{"formula": "MgF2", "sg": "Pnma", "xc": "r2SCAN+U", "energy of formation [eV/atom]": -3.79, "measured": "MgF2 (P42/mnm): formation enthalpy = -1102.9 kJ/mol, or -3.8103 eV/atom (298 K)"}